Computed values

(Ca, Hf) co-substituted perovskite BaTiO3 (2 Ca on Ba sites and 2 Hf on Ti sites per 8 formula units), one quasi-random cell, stress-free, space group Cm, pseudocubic axes a ≤ b ≤ c
functional: r2SCAN+rVV10
remark: not checked against measurements; the cell is polar, so this may be a frozen ferroelectric's response; includes local shifts around the defects
point-charge polarization with formal ionic charges: 28.7 μC/cm²

(La, W) co-doped anatase TiO2 (2 La_Ti + 1 W_Ti in 16 f.u.), lowest arrangement found, stress-free, space group P1, the ideal anatase cell's axes a ≤ b
functional: GGA-PBEsol
remark: not checked against measurements; the cell is polar, so this may be a frozen ferroelectric's response; includes local shifts around the defects
point-charge polarization with formal ionic charges: 4.7 μC/cm²

(Nd, Al) co-substituted perovskite BaTiO3 (2 Nd on Ba sites and 2 Al on Ti sites per 8 formula units), one quasi-random cell, stress-free, space group Cm, pseudocubic axes a ≤ b ≤ c
functional: GGA-PBEsol
remark: not checked against measurements; the cell is polar, so this may be a frozen ferroelectric's response; includes local shifts around the defects
point-charge polarization with formal ionic charges: 12.2 μC/cm²